Cleavage fracture on a (111) plane decorated with Sb_Cu substitutional defects in copper in Fm$\bar{3}$m (1 Sb per 4 primitive in-plane unit cells (planar density 4.52 × 10¹⁴ cm⁻²), electrically neutral cell, fracture plane between layers initially 2.06 Å apart) was studied in RPBE on rescaled r²SCAN geometries (remark: the same calculation in r2SCAN missed its lab check), where its change in relaxed ideal work of fracture per Sb atom (energy at the new surface minus that in the bulk, negative if embrittling) equals -1.61 eV and its relative shift of the relaxed separation work from the pure-crystal value equals -49.7 %.